Relaxed structures from a DFT study of CCO adsorbed on Al/Cu-terminated η2-CuAl(001) (axes b < c < a)

They can include metastable forms and reference structures, such as a clean host or a free molecule. Learned potentials proposed many of the starting structures, and made any amorphous part.

A slab (Al60C2Cu55O), relaxed in rev-vdW-DF2 with the first 80 atoms held:
118
Lattice="11.861 0 0 -5.7262 10.3872 0 0 0 27.5" pbc="T T F"
Al 3.222 1.439 6
Cu 5.719 1.651 6.026
Al -0.295 3.516 6
Cu 2.202 3.728 6.026
Al 8.048 5.594 6
Cu -1.315 5.806 6.026
Al 4.531 7.671 6
Cu 7.028 7.883 6.026
Al 1.013 9.749 6
Cu 3.511 9.961 6.026
Al 8.217 1.863 6.053
Al 4.699 3.94 6.053
Al 1.182 6.018 6.053
Al -2.335 8.095 6.053
Al 6.008 10.173 6.053
Cu 1.074 1.818 7.314
Cu 9.417 3.895 7.314
Cu 5.9 5.973 7.314
Cu 2.382 8.05 7.314
Cu -1.135 10.128 7.314
Cu 10.333 1.429 7.399
Cu 6.815 3.507 7.399
Cu 3.298 5.584 7.399
Cu -0.219 7.662 7.399
Cu -3.737 9.739 7.399
Al 5.745 1.694 8.638
Al 2.228 3.772 8.638
Al -1.29 5.849 8.638
Al 7.054 7.926 8.638
Al 3.536 10.004 8.638
Al 2.954 0.985 8.86
Al -0.563 3.063 8.86
Al 7.78 5.14 8.86
Al 4.263 7.217 8.86
Al 0.745 9.295 8.86
Al 0.163 0.276 9.083
Al 8.507 2.353 9.083
Al 4.989 4.431 9.083
Al 1.472 6.508 9.083
Al -2.046 8.586 9.083
Cu 7.436 0.541 10.321
Cu 3.919 2.618 10.321
Cu 0.401 4.696 10.321
Cu -3.116 6.773 10.321
Cu 5.227 8.851 10.321
Cu 4.834 0.152 10.406
Cu 1.317 2.229 10.406
Cu -2.201 4.307 10.406
Cu 6.143 6.384 10.406
Cu 2.625 8.462 10.406
Al 9.552 0.107 11.668
Cu 0.189 0.319 11.694
Al 2.686 0.531 11.72
Al 6.035 2.185 11.668
Cu 8.532 2.397 11.694
Al -0.832 2.608 11.72
Al 2.517 4.262 11.668
Cu 5.015 4.474 11.694
Al 7.512 4.686 11.72
Al -1 6.34 11.668
Cu 1.497 6.551 11.694
Al 3.995 6.763 11.72
Al -4.518 8.417 11.668
Cu -2.02 8.629 11.694
Al 0.477 8.841 11.72
Cu 7.404 0.486 12.982
Cu 3.886 2.564 12.982
Cu 0.369 4.641 12.982
Cu -3.148 6.718 12.982
Cu 5.195 8.796 12.982
Cu 4.802 0.097 13.067
Cu 1.284 2.175 13.067
Cu -2.233 4.252 13.067
Cu 6.111 6.33 13.067
Cu 2.593 8.407 13.067
Al 0.214 0.362 14.305
Al 8.557 2.44 14.305
Al 5.04 4.517 14.305
Al 1.523 6.595 14.305
Al -1.995 8.672 14.305
Al 5.781 1.755 14.527
Al 2.251 3.852 14.527
Al -1.243 5.91 14.524
Al 7.084 7.997 14.524
Al 3.595 10.063 14.527
Al 3.003 1.035 14.784
Al -0.535 3.109 14.755
Al 7.816 5.201 14.757
Al 4.29 7.265 14.755
Al 0.765 9.362 14.783
Cu -0.296 7.522 16.048
Cu -3.822 9.605 16.048
Cu 7.704 0.963 16.139
Cu 10.261 1.287 16.082
Cu 4.159 3.057 16.139
Cu 6.751 3.397 16.063
Cu 3.208 5.452 16.082
Cu -2.89 7.156 16.15
Cu 0.663 5.134 16.199
Cu 5.484 9.291 16.199
Al 8.938 3.055 17.143
Al 5.396 5.147 17.143
Al 0.607 0.971 17.158
Al 1.866 7.233 17.158
Al -1.758 9.074 17.193
Cu 3.092 1.11 17.309
Al 5.655 1.542 17.305
Cu -0.448 3.203 17.266
Al 2.025 3.379 17.333
Cu 7.866 5.285 17.284
Al -1.513 5.458 17.318
Cu 4.33 7.386 17.266
Al 6.819 7.542 17.318
Cu 0.789 9.476 17.308
Al 3.29 9.637 17.333
C 4.794 0.082 18.384
C 4.769 0.035 19.701
O -0.98 10.378 20.871

A slab (Al60C2Cu55O), relaxed in rev-vdW-DF2 with the first 80 atoms held:
118
Lattice="11.861 0 0 -5.7262 10.3872 0 0 0 27.5" pbc="T T F"
Al 3.222 1.439 6
Cu 5.719 1.651 6.026
Al -0.295 3.516 6
Cu 2.202 3.728 6.026
Al 8.048 5.594 6
Cu -1.315 5.806 6.026
Al 4.531 7.671 6
Cu 7.028 7.883 6.026
Al 1.013 9.749 6
Cu 3.511 9.961 6.026
Al 8.217 1.863 6.053
Al 4.699 3.94 6.053
Al 1.182 6.018 6.053
Al -2.335 8.095 6.053
Al 6.008 10.173 6.053
Cu 1.074 1.818 7.314
Cu 9.417 3.895 7.314
Cu 5.9 5.973 7.314
Cu 2.382 8.05 7.314
Cu -1.135 10.128 7.314
Cu 10.333 1.429 7.399
Cu 6.815 3.507 7.399
Cu 3.298 5.584 7.399
Cu -0.219 7.662 7.399
Cu -3.737 9.739 7.399
Al 5.745 1.694 8.638
Al 2.228 3.772 8.638
Al -1.29 5.849 8.638
Al 7.054 7.926 8.638
Al 3.536 10.004 8.638
Al 2.954 0.985 8.86
Al -0.563 3.063 8.86
Al 7.78 5.14 8.86
Al 4.263 7.217 8.86
Al 0.745 9.295 8.86
Al 0.163 0.276 9.083
Al 8.507 2.353 9.083
Al 4.989 4.431 9.083
Al 1.472 6.508 9.083
Al -2.046 8.586 9.083
Cu 7.436 0.541 10.321
Cu 3.919 2.618 10.321
Cu 0.401 4.696 10.321
Cu -3.116 6.773 10.321
Cu 5.227 8.851 10.321
Cu 4.834 0.152 10.406
Cu 1.317 2.229 10.406
Cu -2.201 4.307 10.406
Cu 6.143 6.384 10.406
Cu 2.625 8.462 10.406
Al 9.552 0.107 11.668
Cu 0.189 0.319 11.694
Al 2.686 0.531 11.72
Al 6.035 2.185 11.668
Cu 8.532 2.397 11.694
Al -0.832 2.608 11.72
Al 2.517 4.262 11.668
Cu 5.015 4.474 11.694
Al 7.512 4.686 11.72
Al -1 6.34 11.668
Cu 1.497 6.551 11.694
Al 3.995 6.763 11.72
Al -4.518 8.417 11.668
Cu -2.02 8.629 11.694
Al 0.477 8.841 11.72
Cu 7.404 0.486 12.982
Cu 3.886 2.564 12.982
Cu 0.369 4.641 12.982
Cu -3.148 6.718 12.982
Cu 5.195 8.796 12.982
Cu 4.802 0.097 13.067
Cu 1.284 2.175 13.067
Cu -2.233 4.252 13.067
Cu 6.111 6.33 13.067
Cu 2.593 8.407 13.067
Al 0.214 0.362 14.305
Al 8.557 2.44 14.305
Al 5.04 4.517 14.305
Al 1.523 6.595 14.305
Al -1.995 8.672 14.305
Al 5.795 1.769 14.535
Al 2.261 3.834 14.53
Al -1.252 5.928 14.528
Al 3.535 10.085 14.544
Al 7.085 7.917 14.6
Al 2.997 1.049 14.716
Al 4.255 7.222 14.671
Al 0.745 9.349 14.747
Al -0.541 3.104 14.765
Al 7.846 5.182 14.781
Cu -3.798 9.635 15.932
Cu 5.424 9.23 15.96
Cu 10.298 1.247 16.1
Cu 6.736 3.392 16.09
Cu 3.208 5.429 16.061
Cu -0.298 7.513 16.074
Cu 7.714 0.981 16.207
Cu 4.182 3.062 16.173
Cu 0.655 5.103 16.193
Cu -2.89 7.265 16.27
Al 8.932 3.066 17.121
Al 5.432 5.216 17.115
Al 1.918 7.24 17.117
Cu 4.362 7.37 17.118
Al -1.639 9.295 17.118
Cu 3.054 1.119 17.205
Cu 0.844 9.448 17.244
Al 5.522 1.306 17.301
Cu -0.464 3.127 17.285
Al 1.961 3.284 17.268
Al -1.524 5.441 17.29
Cu 7.848 5.381 17.305
Al 0.58 0.695 17.474
Al 3.332 9.664 17.466
Al 6.855 7.89 17.621
C 6.523 9.508 18.871
C 5.312 9.749 19.187
O 4.09 9.962 19.243

A slab (Al60C2Cu55O), relaxed in rev-vdW-DF2 with the first 80 atoms held:
118
Lattice="11.861 0 0 -5.7262 10.3872 0 0 0 27.5" pbc="T T F"
Al 3.222 1.439 6
Cu 5.719 1.651 6.026
Al -0.295 3.516 6
Cu 2.202 3.728 6.026
Al 8.048 5.594 6
Cu -1.315 5.806 6.026
Al 4.531 7.671 6
Cu 7.028 7.883 6.026
Al 1.013 9.749 6
Cu 3.511 9.961 6.026
Al 8.217 1.863 6.053
Al 4.699 3.94 6.053
Al 1.182 6.018 6.053
Al -2.335 8.095 6.053
Al 6.008 10.173 6.053
Cu 1.074 1.818 7.314
Cu 9.417 3.895 7.314
Cu 5.9 5.973 7.314
Cu 2.382 8.05 7.314
Cu -1.135 10.128 7.314
Cu 10.333 1.429 7.399
Cu 6.815 3.507 7.399
Cu 3.298 5.584 7.399
Cu -0.219 7.662 7.399
Cu -3.737 9.739 7.399
Al 5.745 1.694 8.638
Al 2.228 3.772 8.638
Al -1.29 5.849 8.638
Al 7.054 7.926 8.638
Al 3.536 10.004 8.638
Al 2.954 0.985 8.86
Al -0.563 3.063 8.86
Al 7.78 5.14 8.86
Al 4.263 7.217 8.86
Al 0.745 9.295 8.86
Al 0.163 0.276 9.083
Al 8.507 2.353 9.083
Al 4.989 4.431 9.083
Al 1.472 6.508 9.083
Al -2.046 8.586 9.083
Cu 7.436 0.541 10.321
Cu 3.919 2.618 10.321
Cu 0.401 4.696 10.321
Cu -3.116 6.773 10.321
Cu 5.227 8.851 10.321
Cu 4.834 0.152 10.406
Cu 1.317 2.229 10.406
Cu -2.201 4.307 10.406
Cu 6.143 6.384 10.406
Cu 2.625 8.462 10.406
Al 9.552 0.107 11.668
Cu 0.189 0.319 11.694
Al 2.686 0.531 11.72
Al 6.035 2.185 11.668
Cu 8.532 2.397 11.694
Al -0.832 2.608 11.72
Al 2.517 4.262 11.668
Cu 5.015 4.474 11.694
Al 7.512 4.686 11.72
Al -1 6.34 11.668
Cu 1.497 6.551 11.694
Al 3.995 6.763 11.72
Al -4.518 8.417 11.668
Cu -2.02 8.629 11.694
Al 0.477 8.841 11.72
Cu 7.404 0.486 12.982
Cu 3.886 2.564 12.982
Cu 0.369 4.641 12.982
Cu -3.148 6.718 12.982
Cu 5.195 8.796 12.982
Cu 4.802 0.097 13.067
Cu 1.284 2.175 13.067
Cu -2.233 4.252 13.067
Cu 6.111 6.33 13.067
Cu 2.593 8.407 13.067
Al 0.214 0.362 14.305
Al 8.557 2.44 14.305
Al 5.04 4.517 14.305
Al 1.523 6.595 14.305
Al -1.995 8.672 14.305
Al 5.787 1.775 14.51
Al 7.108 8.011 14.508
Al 3.578 10.075 14.528
Al 2.236 3.786 14.616
Al -1.274 5.868 14.618
Al -0.552 3.096 14.745
Al 7.766 5.206 14.745
Al 4.303 7.273 14.718
Al 0.776 9.347 14.744
Al 3.016 1.015 14.755
Cu 3.212 5.501 15.986
Cu 10.252 1.286 16.064
Cu 6.716 3.372 16.053
Cu 0.651 5.09 16.105
Cu -0.238 7.516 16.062
Cu -3.801 9.603 16.064
Cu 7.688 0.976 16.163
Cu 4.15 3.076 16.192
Cu -2.836 7.215 16.185
Cu 5.501 9.291 16.161
Al 0.613 0.979 17.144
Al 8.912 3.082 17.113
Al 5.384 5.147 17.117
Al -1.604 9.288 17.115
Cu 4.374 7.377 17.203
Cu 3.047 1.155 17.28
Al 5.512 1.322 17.288
Cu -0.491 3.102 17.276
Cu 7.871 5.285 17.256
Al 6.84 7.533 17.283
Cu 0.844 9.445 17.251
Al 3.3 9.591 17.275
Al 1.899 7.171 17.496
Al -1.588 5.602 17.593
Al 2.093 3.432 17.654
C 0.023 4.714 18.227
C 1.314 5.018 18.613
O 1.729 6.216 19.024

A slab (Al60C2Cu55O), relaxed in rev-vdW-DF2 with the first 80 atoms held:
118
Lattice="11.861 0 0 -5.7262 10.3872 0 0 0 27.5" pbc="T T F"
Al 3.222 1.439 6
Cu 5.719 1.651 6.026
Al -0.295 3.516 6
Cu 2.202 3.728 6.026
Al 8.048 5.594 6
Cu -1.315 5.806 6.026
Al 4.531 7.671 6
Cu 7.028 7.883 6.026
Al 1.013 9.749 6
Cu 3.511 9.961 6.026
Al 8.217 1.863 6.053
Al 4.699 3.94 6.053
Al 1.182 6.018 6.053
Al -2.335 8.095 6.053
Al 6.008 10.173 6.053
Cu 1.074 1.818 7.314
Cu 9.417 3.895 7.314
Cu 5.9 5.973 7.314
Cu 2.382 8.05 7.314
Cu -1.135 10.128 7.314
Cu 10.333 1.429 7.399
Cu 6.815 3.507 7.399
Cu 3.298 5.584 7.399
Cu -0.219 7.662 7.399
Cu -3.737 9.739 7.399
Al 5.745 1.694 8.638
Al 2.228 3.772 8.638
Al -1.29 5.849 8.638
Al 7.054 7.926 8.638
Al 3.536 10.004 8.638
Al 2.954 0.985 8.86
Al -0.563 3.063 8.86
Al 7.78 5.14 8.86
Al 4.263 7.217 8.86
Al 0.745 9.295 8.86
Al 0.163 0.276 9.083
Al 8.507 2.353 9.083
Al 4.989 4.431 9.083
Al 1.472 6.508 9.083
Al -2.046 8.586 9.083
Cu 7.436 0.541 10.321
Cu 3.919 2.618 10.321
Cu 0.401 4.696 10.321
Cu -3.116 6.773 10.321
Cu 5.227 8.851 10.321
Cu 4.834 0.152 10.406
Cu 1.317 2.229 10.406
Cu -2.201 4.307 10.406
Cu 6.143 6.384 10.406
Cu 2.625 8.462 10.406
Al 9.552 0.107 11.668
Cu 0.189 0.319 11.694
Al 2.686 0.531 11.72
Al 6.035 2.185 11.668
Cu 8.532 2.397 11.694
Al -0.832 2.608 11.72
Al 2.517 4.262 11.668
Cu 5.015 4.474 11.694
Al 7.512 4.686 11.72
Al -1 6.34 11.668
Cu 1.497 6.551 11.694
Al 3.995 6.763 11.72
Al -4.518 8.417 11.668
Cu -2.02 8.629 11.694
Al 0.477 8.841 11.72
Cu 7.404 0.486 12.982
Cu 3.886 2.564 12.982
Cu 0.369 4.641 12.982
Cu -3.148 6.718 12.982
Cu 5.195 8.796 12.982
Cu 4.802 0.097 13.067
Cu 1.284 2.175 13.067
Cu -2.233 4.252 13.067
Cu 6.111 6.33 13.067
Cu 2.593 8.407 13.067
Al 0.214 0.362 14.305
Al 8.557 2.44 14.305
Al 5.04 4.517 14.305
Al 1.523 6.595 14.305
Al -1.995 8.672 14.305
Al 5.783 1.785 14.502
Al 2.256 3.856 14.519
Al 7.106 7.995 14.534
Al 3.586 10.072 14.527
Al -1.268 5.867 14.569
Al 2.986 1.032 14.742
Al -0.512 3.09 14.743
Al 7.778 5.196 14.736
Al 4.282 7.274 14.747
Al 0.784 9.405 14.858
Cu -0.295 7.548 15.942
Cu 10.256 1.287 16.071
Cu 4.162 3.068 16.136
Cu 6.744 3.36 16.061
Cu 3.223 5.446 16.055
Cu -3.782 9.583 16.09
Cu 7.696 0.97 16.232
Cu 0.631 5.168 16.221
Cu -2.816 7.183 16.167
Cu 5.509 9.28 16.171
Al 0.611 0.985 17.107
Al 8.948 3.085 17.145
Al 5.418 5.14 17.111
Al 1.905 7.251 17.065
Cu 3.071 1.131 17.241
Cu -0.461 3.212 17.237
Cu 7.877 5.29 17.225
Cu 4.373 7.37 17.248
Al 5.493 1.33 17.258
Al 2.002 3.393 17.295
Al 6.864 7.536 17.307
Al 3.352 9.629 17.336
Al -1.656 9.246 17.368
Al -1.502 5.473 17.537
Cu 0.881 9.467 17.483
C -0.38 8.606 18.799
C -0.777 7.445 19.107
O -1.175 6.268 19.236

A slab (Al60C2Cu55O), relaxed in rev-vdW-DF2 with the first 80 atoms held:
118
Lattice="11.861 0 0 -5.7262 10.3872 0 0 0 27.5" pbc="T T F"
Al 3.222 1.439 6
Cu 5.719 1.651 6.026
Al -0.295 3.516 6
Cu 2.202 3.728 6.026
Al 8.048 5.594 6
Cu -1.315 5.806 6.026
Al 4.531 7.671 6
Cu 7.028 7.883 6.026
Al 1.013 9.749 6
Cu 3.511 9.961 6.026
Al 8.217 1.863 6.053
Al 4.699 3.94 6.053
Al 1.182 6.018 6.053
Al -2.335 8.095 6.053
Al 6.008 10.173 6.053
Cu 1.074 1.818 7.314
Cu 9.417 3.895 7.314
Cu 5.9 5.973 7.314
Cu 2.382 8.05 7.314
Cu -1.135 10.128 7.314
Cu 10.333 1.429 7.399
Cu 6.815 3.507 7.399
Cu 3.298 5.584 7.399
Cu -0.219 7.662 7.399
Cu -3.737 9.739 7.399
Al 5.745 1.694 8.638
Al 2.228 3.772 8.638
Al -1.29 5.849 8.638
Al 7.054 7.926 8.638
Al 3.536 10.004 8.638
Al 2.954 0.985 8.86
Al -0.563 3.063 8.86
Al 7.78 5.14 8.86
Al 4.263 7.217 8.86
Al 0.745 9.295 8.86
Al 0.163 0.276 9.083
Al 8.507 2.353 9.083
Al 4.989 4.431 9.083
Al 1.472 6.508 9.083
Al -2.046 8.586 9.083
Cu 7.436 0.541 10.321
Cu 3.919 2.618 10.321
Cu 0.401 4.696 10.321
Cu -3.116 6.773 10.321
Cu 5.227 8.851 10.321
Cu 4.834 0.152 10.406
Cu 1.317 2.229 10.406
Cu -2.201 4.307 10.406
Cu 6.143 6.384 10.406
Cu 2.625 8.462 10.406
Al 9.552 0.107 11.668
Cu 0.189 0.319 11.694
Al 2.686 0.531 11.72
Al 6.035 2.185 11.668
Cu 8.532 2.397 11.694
Al -0.832 2.608 11.72
Al 2.517 4.262 11.668
Cu 5.015 4.474 11.694
Al 7.512 4.686 11.72
Al -1 6.34 11.668
Cu 1.497 6.551 11.694
Al 3.995 6.763 11.72
Al -4.518 8.417 11.668
Cu -2.02 8.629 11.694
Al 0.477 8.841 11.72
Cu 7.404 0.486 12.982
Cu 3.886 2.564 12.982
Cu 0.369 4.641 12.982
Cu -3.148 6.718 12.982
Cu 5.195 8.796 12.982
Cu 4.802 0.097 13.067
Cu 1.284 2.175 13.067
Cu -2.233 4.252 13.067
Cu 6.111 6.33 13.067
Cu 2.593 8.407 13.067
Al 0.214 0.362 14.305
Al 8.557 2.44 14.305
Al 5.04 4.517 14.305
Al 1.523 6.595 14.305
Al -1.995 8.672 14.305
Al 5.811 1.763 14.507
Al -1.26 5.919 14.511
Al 7.102 7.987 14.519
Al 3.574 10.08 14.517
Al 2.218 3.771 14.597
Al 2.999 0.979 14.714
Al -0.587 3.107 14.736
Al 7.8 5.182 14.739
Al 0.768 9.346 14.74
Al 4.296 7.293 14.787
Cu 4.143 2.979 15.998
Cu 3.24 5.429 15.977
Cu 10.257 1.276 16.08
Cu 6.697 3.392 16.092
Cu 0.635 5.073 16.064
Cu -0.294 7.507 16.06
Cu -3.825 9.586 16.067
Cu 7.687 0.981 16.169
Cu -2.846 7.195 16.158
Cu 5.48 9.256 16.192
Al 0.6 0.995 17.143
Al 8.927 3.058 17.115
Al -1.621 9.294 17.11
Cu 3.043 1.134 17.209
Cu 7.905 5.283 17.244
Cu 0.837 9.444 17.248
Al 5.501 1.338 17.3
Cu -0.447 3.216 17.254
Al -1.477 5.457 17.298
Al 6.858 7.513 17.301
Al 3.281 9.573 17.269
Al 1.739 7.16 17.362
Cu 4.43 7.351 17.364
Al 5.463 5.039 17.545
Al 2.028 3.419 17.585
C 3.13 6.024 18.064
C 3.306 4.711 18.5
O 4.519 4.29 18.905
